DFT results

At the r2SCAN+rVV10 level, Hg3AuO2Br (Cc) shows an E_f of -0.22 eV atom⁻¹. According to r²SCAN, Cs3Si2O3(OH)5 (Cm) has a cell volume per atom of 15.7 Å³/atom. According to r²SCAN, Zr2ReCo3 (P63/mmc) has a crystal density of 10.21 g cm⁻³, an energy of cohesion of 5.76 eV atom⁻¹ and an electronic density of states at the Fermi level N(EF) of 0.847 per eV per atom. At the HSE06+D3 level, MgH2SO4F2 (P21/m) shows a magnetization M of 0.00 μB per atom. According to r2SCAN+U, LiCoAlF6 (R3) (remark: the magnetic order is undecided) has a magnetization M of 0.00 μB per atom. According to r²SCAN, LaCuGa (Pnma) has a K0 of 59 GPa. According to r2SCAN+rVV10, iodosyl sulfate (SI2O6) (C2/c) has a cell volume per atom of 15.9 Å³/atom. At the r²SCAN level, Lu6MnPb2 (P-62m) shows a cell volume per atom of 26.5 Å³/atom.